Formula  Symmetry  experiment  Theory  Formation energy [eV/atom]
intermetallic Pt3In2  P63/mmc, No. 194  -  DFT (r2SCAN)  -0.58
Sc2In2N  R-3m  -  r²SCAN+rVV10  -1.08
FeRh2Se4  C2/m  -  r²SCAN+rVV10  -0.44
intermetallic Sr2Pd2Bi3  C2/m, No. 12  -  r²SCAN+rVV10  -0.65
Hf3Ni4Ge2Si2  Immm, No. 71  -  DFT (r2SCAN)  -0.81
wurtzite ZnS  P63mc  ZnS (phase not stated): formation enthalpy = -206 kJ/mol, or -1.068 eV/atom (298 K)  DFT (r2SCAN)  -0.98
RhPt2  Immm  -  DFT (r2SCAN)  -0.03
potassium indium phosphide (K3InP2)  Ibam, No. 72  -  hybrid DFT (HSE06)  -0.45